Computed values

Crystal	Space group	Case	Method	Result
hexagonal Cr4GaAlC2	P-6m2	-1% biaxial strain in the (0001) plane	DFT-PBE	strain normal to the (0001) plane 0.665 %
trigonal SiSn	P3m1	-	BLYP	formation energy 0.23 eV per atom
RhCo3Si4	R3	+1.6% biaxial strain in the (0001) plane	DFT-PBE	volume 11.7 Å³ per atom
trigonal Cd3ZnSe2Te2	P3m1	-1.5% uniaxial strain along [0001]	DFT-PBE	energy relative to the unstrained cell 1.247 meV/atom; uniaxial stress, positive in tension -0.852 GPa